{"compound": "SrMn2GaGe", "space_group": "I4mm", "method": "r2SCAN", "magnetic moment per atom [Bohr magnetons per atom]": 0.0}
{"compound": "CaYPt2", "space_group": "Cmcm", "method": "revTPSS", "magnetic moment per atom [Bohr magnetons per atom]": 0.0}
{"compound": "SrZnO2", "space_group": "Cmcm", "method": "r2SCAN+U", "magnetic moment per atom [Bohr magnetons per atom]": 0.0}
{"compound": "gamma-LiFeO2", "method": "r2SCAN+U", "magnetic moment per atom [Bohr magnetons per atom]": 0.0}
{"compound": "Ti2CO2", "space_group": "C2/c", "method": "r2SCAN+rVV10", "magnetic moment per atom [Bohr magnetons per atom]": 0.0}
{"compound": "NiScF7", "space_group": "Imma", "method": "r2SCAN", "magnetic moment per atom [Bohr magnetons per atom]": 0.0}
{"compound": "KCuNiF6", "space_group": "P2/m", "method": "r2SCAN+U", "magnetic moment per atom [Bohr magnetons per atom]": 0.0}
{"compound": "CaBiFeO4", "space_group": "I4mm", "method": "r2SCAN+U", "magnetic moment per atom [Bohr magnetons per atom]": 0.0}
{"compound": "NiAs-type NiSb", "method": "r2SCAN", "magnetic moment per atom [Bohr magnetons per atom]": 0.0}
{"compound": "BaTaCu2As3", "space_group": "Pnma", "method": "r2SCAN", "magnetic moment per atom [Bohr magnetons per atom]": 0.0}
{"compound": "LiY", "space_group": "P21/m", "method": "r2SCAN", "remark": "the magnetic order is undecided", "magnetic moment per atom [Bohr magnetons per atom]": 0.1}
{"compound": "FeMoO3", "space_group": "P63/mmc", "method": "r2SCAN+U", "magnetic moment per atom [Bohr magnetons per atom]": 0.0}
{"compound": "Ca3LaNi2Co2N4", "space_group": "P-4", "method": "r2SCAN", "magnetic moment per atom [Bohr magnetons per atom]": 0.2}
{"compound": "SrCaScRuO6", "space_group": "P21", "method": "r2SCAN", "magnetic moment per atom [Bohr magnetons per atom]": 0.0}
{"compound": "LuCu7O12", "space_group": "Im-3", "method": "r2SCAN+U", "magnetic moment per atom [Bohr magnetons per atom]": 0.0}
{"compound": "CaSi2O5", "space_group": "Pbam", "method": "r2SCAN", "magnetic moment per atom [Bohr magnetons per atom]": 0.0}
{"compound": "KBa5Hf4RuTcO18", "space_group": "P2/m", "method": "HSE06", "magnetic moment per atom [Bohr magnetons per atom]": 0.0}
{"compound": "BaSr2Mn2Si4O14", "space_group": "C2", "method": "r2SCAN+U", "remark": "the magnetic order is undecided", "magnetic moment per atom [Bohr magnetons per atom]": 0.3}
{"compound": "B3N3I2", "space_group": "C2", "method": "r2SCAN+rVV10", "magnetic moment per atom [Bohr magnetons per atom]": 0.0}
{"compound": "TiWC2", "space_group": "P63/mmc", "method": "r2SCAN", "magnetic moment per atom [Bohr magnetons per atom]": 0.0}
{"compound": "Hf3SiC2", "space_group": "P63/mmc", "method": "r2SCAN", "magnetic moment per atom [Bohr magnetons per atom]": 0.0}
{"compound": "CaPb3Se4", "space_group": "Pm-3m", "method": "r2SCAN+rVV10", "magnetic moment per atom [Bohr magnetons per atom]": 0.0}
{"compound": "SnGeC", "space_group": "C2/m", "method": "r2SCAN", "magnetic moment per atom [Bohr magnetons per atom]": 0.0}
{"compound": "Al4SiO8", "space_group": "P21/c", "method": "HSE06", "magnetic moment per atom [Bohr magnetons per atom]": 0.0}